First-principles data

| Crystal | Space group | Theory | Atomic volume [Å³ per atom] |
|---|---|---|---|
| HgMg<sub>2</sub>S<sub>2</sub>Se | Cm, #8 | PBEsol | 24.6 |
| CaZn3Ga | Fmm2 | r²SCAN | 18.7 |
| CrSe<sub>8</sub>Te<sub>3</sub> | P-3m1, #164 | rev-vdW-DF2 | 25.2 |
| BiCs<sub>2</sub>O<sub>10</sub>SbSr<sub>4</sub> | C2/m, #12 | PBEsol | 16.9 |